Formula  System  Theory  Remark  Ionisation energy (vertical) [eV]  Adiabatic ionization energy (rearranged cation) [eV]  VEA [eV]  Adiabatic electron affinity Eea [eV]  Vertical detachment energy (VDE) of the anion [eV]
gaseous MoHF5  name: pentafluorohydridomolybdenum  B2GP-PLYP-D3(BJ)//ωB97X-D3(BJ)  not checked against measurements  12.67  7.96  2.90  3.69  4.21